First-principles data

TiTaN$_3$ [No. 12] by r²SCAN -> density 7.33 g/cm³, energy above competing phases 90 meV/atom, cohesive energy 6.79 eV/atom
Mn$_3$Co$_2$Si [No. 227], (311) slab by r²SCAN -> surface energy 2.23 J/m2
NiMnTi2N4 [No. 156] by r²SCAN -> formation energy -1.01 eV/atom
Zn3Mo2O9 [P21/m] by r²SCAN -> bulk modulus 51 GPa
Ti3Mn8Sn5 [Pm-3m], double counting: fixed, bands: r2scan, kelvin: 600 by r2SCAN+DMFT at 600 K with a fixed double counting -> magnetic ions' share of the states at the poorer edge of the gap by DMFT, taken as 0 if there is no gap or a wide band sets it 0.00 %
Hf$_3$C$_2$N [No. 164] by r²SCAN -> bulk modulus 256 GPa
Fe$_3$In$_5$O$_{12}$ [No. 187] by r²SCAN -> formation energy -1.74 eV/atom
ScTiPt$_2$ [No. 11] by r²SCAN -> density 11.57 g/cm³, energy above competing phases 34 meV/atom, cohesive energy 6.15 eV/atom, states at Fermi level 0.82 per eV per atom
Lu2NiO4 [P-1] by r2SCAN+U -> volume 12.5 Å³/atom
NiBi3 [Pnma] by r2SCAN+rVV10 -> volume 26.1 Å³/atom
TaWO4 [I41md], (100) surface by r²SCAN -> work function 4.15 eV
hexagonal diamond tin [No. 194] by r²SCAN -> formation energy 0.02 eV/atom; vs measured: Sn (gray, Fd-3m): formation enthalpy = -2.1 kJ/mol (298 K, relative to white Sn)